Task: estimate the DFT (r2SCAN) result for the (100) surface plane of monoclinic Ba2GaSn3 (space group No. 8) (terminated by a half layer of Ba, with Ba and Ga beneath).
Answer: work function φ 2.20 eV

Task: estimate the DFT (r2SCAN) result for the (111) surface plane of Heusler AlPd2Sc (terminated by a half layer of Pd, with Sc beneath).
Answer: work function φ 3.47 eV

Q: What does DFT (r2SCAN) give for the (310) surface plane of skutterudite iridium triphosphide (space group No. 204) (terminated by a half layer of Ir, with P beneath)?
A: The work function φ is 4.66 eV.

Task: estimate the DFT (r2SCAN) result for the (103) surface of LaMnIrGe2 (space group I-4m2) (ending in half a plane of Mn over Ir).
Answer: work function φ 3.54 eV